[HSE06 ΔSCF on r²SCAN+rVV10 geometries] hydroxylated α-Al2O3(0001), with 15.3 bridging OH per nm², C atom (in a molecule with no bond to the surface; bonded to O and Ru; one of 3 alike) of intact adsorbed tricarbonyl(2,3-dimethylbutadiene)ruthenium, coverage 0.73 per nm² (remark: not checked against measurements): core-level C 1s binding-energy shift (relative to C bonded to O and Ru in gaseous Ru(dmbd)(CO)3) = -1.21 eV
[PBEsol ΔSCF on r²SCAN+rVV10 geometries] hydroxylated (001) face of anatase-phase TiO2 bearing 4.7 terminal OH groups per square nanometer, C atom (bonded to H and 2 N) of intact adsorbed imidazole, adsorbed at an areal density of 0.78/nm² (remark: not checked against measurements; the real surface's full reconstruction is left out): core-level C 1s binding-energy shift (relative to C bonded to H and 2 N in gaseous imidazole) = 0.19 eV